Calculated properties

[hybrid DFT (HSE06)] AgGeSb (space group P6₃mc), using the NaGeSb cell parameters: calculated bandgap energy = 0.0 eV
[SCAN0] LiO₂RbZn (space group I4̄m2): calculated bandgap energy = 5.0 eV
[evGW0@PBEsol] AgI₆K₂Y (space group R3): calculated bandgap energy = 4.4 eV
[DFT (r2SCAN)] HgMnS₂ (space group Pmc2₁) (remark: not the ground state): calculated bandgap energy = 0.3 eV